With r2SCAN+D3(BJ), we obtain for Ga8Se3S5 [Cm] (remark: doubtful: it includes the strain energy of another functional's geometry) a ΔE_mix vs. P63/mmc GaSe and P63/mmc GaS of 6.274 meV per atom.